DFT results

Q: What does r2SCAN meta-GGA give for rhombohedral Fe<sub>5</sub>AlSi<sub>4</sub> (R-3m, #166) (slab: large)?
A: The r²SCAN adsorption energy of H is -0.67 eV, the r²SCAN adsorption energy of S is -1.88 eV and the hydrogen adsorption energy minus sulfur adsorption energy with the r2SCAN meta-GGA functional is 1.21 eV.

Q: What does r2SCAN meta-GGA give for the (100) surface plane of monoclinic VNi<sub>4</sub>Ge (C2/m, #12)?
A: The r²SCAN adsorption energy of H is -0.93 eV, the CO adsorption energy (r2SCAN) is -2.12 eV and the r2SCAN adsorption energy of H relative to that of CO is 1.19 eV.

Task: estimate the r2SCAN meta-GGA result for the (100) surface plane of monoclinic Fe<sub>5</sub>Co<sub>4</sub>Ge (C2/m, #12).
Answer: r²SCAN adsorption energy of H -0.63 eV, r²SCAN adsorption energy of S -2.49 eV and hydrogen adsorption energy minus sulfur adsorption energy with the r2SCAN meta-GGA functional 1.87 eV

Task: estimate the r2SCAN meta-GGA result for the (001) surface of Ta6S (C2/c).
Answer: r²SCAN adsorption energy of H -1.27 eV

Task: estimate the r2SCAN meta-GGA result for the (101) surface of GdPd2Ga (Pnma).
Answer: r²SCAN adsorption energy of H -0.61 eV, CO adsorption energy (r2SCAN) -1.459 eV and r2SCAN adsorption energy of H relative to that of CO 0.85 eV

Q: What does r2SCAN meta-GGA give for the (11-20) surface plane of trigonal Fe<sub>2</sub>Al (P-3m1, #164) (slab: large)?
A: The r²SCAN adsorption energy of H is -0.85 eV, the CH<sub>3</sub> adsorption energy (r2SCAN) is 0.21 eV and the r2SCAN adsorption energy of H relative to that of CH<sub>3</sub> is -1.06 eV.

Q: What does r2SCAN meta-GGA give for the (001) surface plane of orthorhombic ScNiIn (Pmma, #51)?
A: The r²SCAN adsorption energy of H is -0.33 eV, the CO adsorption energy (r2SCAN) is -1.58 eV and the r2SCAN adsorption energy of H relative to that of CO is 1.25 eV.

Task: estimate the r2SCAN meta-GGA result for the (001) surface plane of tetragonal Pd<sub>5</sub>BiSe (P4/mmm, #123).
Answer: r²SCAN adsorption energy of H -0.45 eV, CO adsorption energy (r2SCAN) -1.208 eV and r2SCAN adsorption energy of H relative to that of CO 0.75 eV